- LaAlSeS [Pm], +1.6% biaxial strain in the (001) plane: DFT-LDA (remark: without LO-TO splitting) ω_max(Γ) 319 cm^-1